Calculated properties

compound; space group; case; functional; substitutional energy [eV]
rutile TiO2; P42/mnm; Cl substituting for O, 1 in 16; DFT (PBEsol); 3.02
ordered Mg₀.₅Hg₀.₅Se; R3m, rhombohedral; Br dopant on a Se site (next to 1 Hg and 3 Mg), 1 in 14; PET-OMat-S (machine-learned potential); -0.20
ordered Ge₀.₇₅Si₀.₂₅O₂; R-3, rhombohedral; Al dopant on a Ge site, 1 in 6; r2SCAN meta-GGA; -2.39
MgAgAs-type SnNiHf; -; Al dopant on a Sn site, 1 in 8; DFT-LDA; 0.94